GFN1-xTB (tight binding) predicts that GeSi5N8 [Pm] (+3% biaxial strain parallel to (001), zero out-of-plane strain) has a mh* (harmonic average over directions) of 1.867 m_0, an E_strained − E_unstrained of 26.25 meV per atom and a mean in-plane stress (negative in compression) of 11.38 GPa.
PBEsol gives PbO2 [P42/mnm] (constrained to the NaO2 lattice) an average nearest-neighbor distance ⟨dNN⟩ of 1.909 Å and a Pb-site bond length averaged over the 6 nearest neighbours of 2.316 Å.